Computed values

ZnCd2F2Br4 in I4/mmm | PBEsol+U (remark: doubtful: it includes the strain energy of another functional's geometry) | energy of mixing from Cd3F2Br4 and Zn3F2Br4 in the I4/mmm structure: 14.97 meV/atom